r²SCAN gives diffusion of the N vacancy along the (10-11) twin boundary in WC-type TaN (remark: not checked against measurements) an activation energy for migration along [1-210] of 2.07 eV, an activation energy for migration along [10-1-2] of 3.83 eV, a migration barrier along the easiest direction, referenced to bulk of -2.24 eV and a migration barrier in the easiest direction minus the bulk's, plus the segregation energy of -3.60 eV.